DFT results

SrMgAuSi2 (I-4m2, tetragonal) by PBEsol (remark: without LO-TO splitting) => highest optical phonon frequency at Γ 411 cm^-1
Sr2SiO4 (Fddd, orthorhombic) by MACE-MPA-0 (machine-learned potential) (remark: without LO-TO splitting) => highest optical phonon frequency at Γ 868 cm^-1
beta-KrF2, at 2 GPa by BEEF-vdW (remark: without LO-TO splitting) => highest optical phonon frequency at Γ 507 cm^-1
Hf4RhIn (P4/mmm, tetragonal), ε_biax = +2.4% in the (001) plane by r2SCAN (remark: without LO-TO splitting) => highest optical phonon frequency at Γ 174 cm^-1
ordered Mg0.2Cd0.8S (I-4m2, tetragonal) by r2SCAN (remark: without LO-TO splitting) => highest optical phonon frequency at Γ 362 cm^-1
AuZn2AlTe4 (I-42m), on the lattice of AgZn2AlTe4 by PET-OMat-S (machine-learned potential) (remark: without LO-TO splitting) => highest optical phonon frequency at Γ 294 cm^-1
SnC (P42/mnm) by PBEsol (remark: without LO-TO splitting) => highest optical phonon frequency at Γ 686 cm^-1
Nb5Pt (Cmmm, orthorhombic) by MACE-MPA-0 (machine-learned potential) (remark: without LO-TO splitting) => highest optical phonon frequency at Γ 217 cm^-1